| Crystal | Space group | Method | Onset of direct absorption at 1 per μm [eV] | Theoretical onset above band gap [eV] | Onset of direct absorption at 10 per μm [eV] | Direct absorption at 589 nm [per μm] | Efficiency of an ideal solar cell 0.5 μm thick by direct absorption [%] |
|---|---|---|---|---|---|---|---|
| CsGa(SeO4)2 | C2/m | r2SCAN shifted to the HSE06 gap | 5.55 | 0.47 | 6.43 | 0.00 | 0.0 |
| C₁₂H₂₂N₂O₂S₂ | P1̄ | r2SCAN+rVV10 shifted to the HSE06 gap | 5.46 | 0.05 | 6.03 | 0.00 | 0.0 |
| HfMn₂O₆Sn | R3 | r2SCAN+U shifted to the HSE06 gap | 4.11 | 0.50 | 5.05 | 0.00 | 0.2 |
| KO₇P₂V | P2₁/c | r2SCAN+U shifted to the HSE06 gap | 3.27 | 0.04 | 5.35 | 0.00 | 2.1 |
| CrLiO₈W₂ | C2/c | r2SCAN+U shifted to the HSE06 gap | 4.05 | 0.25 | 4.56 | 0.00 | 0.0 |
| KSrAsO₄·8H₂O | I4₁md | r2SCAN shifted to the HSE06 gap | 7.06 | 0.71 | 7.42 | 0.00 | 0.0 |
| BaH₈Mg₂Mn | P3̄m1 | r2SCAN shifted to the HSE06 gap | 3.03 | 0.19 | 4.53 | 0.00 | 2.9 |
| CrO₉V₃ | C2/c | r2SCAN+U shifted to the HSE06 gap | 3.32 | 0.18 | 3.56 | 0.00 | 2.0 |